Simulation summary

Within MS1, a Mg-on-In substitution (Mg<sub>In</sub>) (next to 4 Sb) in Al1 In1 P1 Sb1 (space group R3m) (site fraction 1/8) (remark: doubtful: it includes the strain energy of another functional's geometry) is found to have a substitution energy of -0.63 eV.
Within r2SCAN+D3(BJ), P substituting for S in 2H-TaS2 (space group P63/mmc) (1 in 16) (remark: doubtful: the cells may differ in a second way, such as a distortion that only some of them made, so their differences needn't come from the stated change) is found to have a substitution energy of 2.09 eV.
Within r2SCAN+SOC, Bi substituting for Ge (site 1 of 3) in La2Cu4Ge3As (space group P4mm) (1 in 9) (remark: doubtful: it includes the strain energy of another functional's geometry) is found to have a substitution energy of 1.04 eV.
Within r2SCAN meta-GGA, an Y-on-Hf substitution (Y<sub>Hf</sub>) in F6 Hf1 Mn1 (space group Fm-3m) (site fraction 1/4) (remark: doubtful) is found to have a substitution energy of 0.52 eV.
A Se-on-O substitution (Se<sub>O</sub>) in Ag1 O4 S1 (space group I-4) (site fraction 1/16) was studied in vdW-DF2 (remark: doubtful: it includes the strain energy of another functional's geometry), where its substitution energy equals 1.81 eV.
A Sb-on-P substitution (Sb<sub>P</sub>) (site 3 of 5) in Mo8 P5 (space group Pm) (site fraction 1/10) was studied in r2SCAN+SOC (remark: doubtful: it includes the strain energy of another functional's geometry), where its substitution energy equals 2.86 eV.
Within vdW-DF3-opt2, a Sn-on-Sc substitution (Sn<sub>Sc</sub>) in rock-salt ScS (site fraction 1/16) (remark: doubtful: it includes the strain energy of another functional's geometry) is found to have a substitution energy of 4.35 eV.
A Si-on-S substitution (Si<sub>S</sub>) (3-fold site) in chalcostibite CuSbS<sub>2</sub> (space group Pnma) (site fraction 1/16) was studied in r2SCAN+SOC (remark: doubtful), where its substitution energy equals 2.47 eV.